- single Cu adatom on Cu(110) at −3% biaxial strain: r²SCAN+rVV10 adatom–Cu bond length (shortest) at the lowest-barrier diffusion transition state 2.33 Å, adatom height at the transition state of the easiest hop, relative to the clean surface's outermost atom 0.92 Å, Bader charge at the transition state of the lowest-barrier hop -0.04 e, absolute Hirshfeld spin moment of the adatom at the saddle point of the easiest hop 0.00 μ_B